DFT results

We ran CHGNet 0.3.0 (machine-learned potential) on Np (P4/nmm) (+3% biaxial strain in (001), no Poisson relaxation) (remark: doubtful: it relaxed to a cell whose proportions differ from the given one's by over 8%) and found that its lowest zone-center optical phonon frequency (negative if imaginary) is 24.77 cm-1.